Calculated properties

r2SCAN predicts that an O atom (bonded to 2 Ga and 2 Zn; 3.49 Å from the defect) at an O vacancy (charge +2; the missing O was bonded to 4 Zn; nearest metals Zn at 1.9 Å, Zn at 2.1 Å, Zn at 2.4 Å, Zn at 3.0 Å and Zn at 3.3 Å) in amorphous Ga-Zn oxide (Ga:Zn = 1:2) (remark: not checked against measurements; a learned potential made the glass; without the cell's charged background, about 0.2 eV higher per unit of positive charge; with the core hole its sign may differ) has an initial-state ΔBE(O 1s) vs. the O mean in the defect-free film of 0.15 eV and an O 1s BE shift (initial state only, same atom, defective minus pristine) of -0.05 eV.

PBEsol on HSE06 geometries predicts that B on C's site next to Cl on C's site in 4H-SiC (space group P63mc) (4H polytype, charge -1, spin 1/2, on the hexagonal site of C and the quasi-cubic site of C, about C1 symmetry, nucleus: Cl with 3 Si at 2.20 to 2.45 Å, part of the defect, 2.45 Å from the atom with the most spin) (remark: the isotropic part lacks core polarization; in a test radical the isotropic part was over 25% off the all-electron value) has an isotropic part of the ³⁵Cl hyperfine interaction of 40.1 MHz and a ³⁵Cl dipolar hyperfine constant T (A∥ = a_iso + 2T) of 2.35 MHz.